Calculated properties

| crystal | case | method | remark | reaction threshold energy from thermochemistry at 0 K [eV] |
|---|---|---|---|---|
| gas-phase dissociative electron attachment e⁻ + InCl2(NHtBu) → InCl(NHtBu) + Cl⁻ | - | B2GP-PLYP-D3(BJ)//ωB97X-D3(BJ) | not checked against measurements | 0.29 |
| gas-phase electron-impact dissociative ionization e + SnCl(OH) → Sn(OH)⁺ + Cl + 2e | - | ωB97M-V//ωB97X-D3(BJ) | not checked against measurements | 10.83 |
| the gas-phase dissociative electron attachment e⁻ + CuCl → Cu + Cl⁻ | - | r2SCAN-D4//ωB97X-D3(BJ) | not checked against measurements | 0.19 |
| H⁺ fragment ion production via e⁻ + H$_{2}$CS → HCS + H⁺ + 2e⁻ in the gas phase | - | ωB97M-V//ωB97X-D3(BJ) | not checked against measurements | 17.37 |
| NH$_{2}$⁻ + Mo(NH$_{2}$)$_{3}$ fragmentation channel in DEA to gaseous Mo(NH$_{2}$)$_{4}$ | - | B2GP-PLYP-D3(BJ)//ωB97X-D3(BJ) | not checked against measurements | 2.40 |
| electron-induced dipolar dissociation of gaseous IrH(PF$_{3}$)$_{2}$ into IrH(PF$_{3}$)⁺ and PF$_{3}$⁻ | - | ωB97M-V//ωB97X-D3(BJ) | not checked against measurements | 10.14 |
| gas-phase ion-pair formation e⁻ + SnMe2(OMe)2 → SnMe(OMe)2⁺ + CH3⁻ + e⁻ | - | B2GP-PLYP-D3(BJ)//ωB97X-D3(BJ) | not checked against measurements | 9.81 |
| the gas-phase dissociative ionization e⁻ + AlMe2(vinyl) → AlMe(vinyl) + CH3⁺ + 2 e⁻ | - | r2SCAN-D4//ωB97X-D3(BJ) | not checked against measurements | 13.43 |
| gas-phase ion-pair formation e⁻ + OEt → HCHO⁺ + CH3⁻ + e⁻ | parent molecule: ethoxyl radical | r2SCAN-D4//ωB97X-D3(BJ) | not checked against measurements; a structure keeps a stray imaginary mode | 11.34 |
| gas-phase reaction e + Ru(CO)$_{4}$(PH$_{3}$) → PH$_{3}$⁺ + Ru(CO)$_{4}$ + 2e | - | PBE0-D3(BJ)//ωB97X-D3(BJ) | not checked against measurements | 11.01 |
| gas-phase dissociative ionization e⁻ + SeMe(iPr) → SeMe + iPr⁺ + 2 e⁻ | - | ωB97M-V//ωB97X-D3(BJ) | not checked against measurements | 9.70 |
| OH⁻ + Pb(OH)$_{3}$ fragmentation channel in DEA to gaseous Pb(OH)$_{4}$ | - | ωB97M-V//ωB97X-D3(BJ) | not checked against measurements | 0.79 |
| gas-phase dissociative ionization e⁻ + MnCp(NH2) → MnCp + NH2⁺ + 2 e⁻ | - | r2SCAN-D4//ωB97X-D3(BJ) | not checked against measurements | 14.17 |
| dissociative attachment process e + PbF$_{4}$ → F + PbF$_{3}$⁻ in the gas phase | - | PBE0-D3(BJ)//ωB97X-D3(BJ) | not checked against measurements | -1.98 |
| dissociative electron attachment to gas-phase Te(NH$_{2}$) giving Te⁻ + NH$_{2}$ | - | CCSD(T)//ωB97X-D3(BJ) | not checked against measurements | 0.30 |
| F⁺ fragment ion production via e⁻ + CHF$_{2}$Cl → CHFCl + F⁺ + 2e⁻ in the gas phase | - | CCSD(T)//ωB97X-D3(BJ) | - | 22.37 |